According to HSE06 on r²SCAN geometries, an In atom (neighbours O at 2.08, 2.16 and 2.25 Å; nearest metal Ga at 3.14 Å; 3.79 Å from the defect) with the most spin in its sphere at an O vacancy holding one H (charge 0; as H on metal; the missing O was bonded to 2 In, 1 Ga and 1 Zn; nearest metals Ga at 1.8 Å, Zn at 2.0 Å, In at 2.3 Å, In at 3.6 Å and In at 3.7 Å) in a-InGaZnO₄ (cooling rate 270 K/ps) (remark: not checked against measurements; a learned potential made the glass; this method's Ga and In couplings were 30 to 70% too small in two measured radicals; the isotropic part lacks core polarization; this form is never the stable one in HSE06) has an isotropic hyperfine constant A_iso of ¹¹⁵In of 6634 MHz, a principal value of A(¹¹⁵In) with the smallest magnitude of 6566 MHz, a ¹¹⁵In HFCC (intermediate-magnitude principal component) of 6569 MHz and a ¹¹⁵In hyperfine interaction along the principal axis of strongest coupling of 6768 MHz.